Computed values

C2SiGe5 (Pm)
functional: r2SCAN meta-GGA
mean distance from Si to its nearest neighbour: 1.889 Å
mean distance from Ge to its nearest neighbour: 2.039 Å